Calculated properties

According to r2SCAN on r2SCAN+rVV10 geometries, a surface O atom (bonded to 3 Hf, and to Hf of the adsorbate; 1.1 Å below the adsorbate-free surface's top heavy atom) beside the adsorbed product of the step O-Hf(C5H5)(NMe2)2* + O → O-Hf(C5H5)(NMe2)(NMeCH2)* + OH (earlier: HfCp(NMe2)3 binds at O-H and loses NMe2 as HNMe2) on hydroxylated monoclinic HfO₂(-111) surface (2.3 terminal OH/nm², 2.3 bridging OH/nm²) (surface concentration Γ = 0.76 nm⁻²) (remark: the product may have lower forms) has a Bader atomic charge q(O) in the electronic ground state of -1.36 e and a Bader charge on O in the core-hole state, including the charge of the hole of -0.83 e.